Crystal, Symmetry, Method, Remark, Result
triclinic Mn3Sn(PO4)6, #1, HSE06 hybrid DFT, -, max. abs. magnetic moment per Mn atom (within atomic spheres) 2.58 μ_B; max. abs. magnetic moment per O atom (within atomic spheres) 0.21 μ_B
rhombohedral Fr3Ru2O8, #166, HSE06 hybrid DFT, -, max. abs. magnetic moment per Ru atom (within atomic spheres) 0.62 μ_B; max. abs. magnetic moment per O atom (within atomic spheres) 0.15 μ_B
KBiMnBr6, P-31c, HSE06 hybrid DFT, -, max. abs. magnetic moment per Mn atom (within atomic spheres) 4.57 μ_B
monoclinic Er5Mo2O12, #5, HSE06 hybrid DFT, 4f moments left out, max. abs. magnetic moment per Mo atom (within atomic spheres) 0.48 μ_B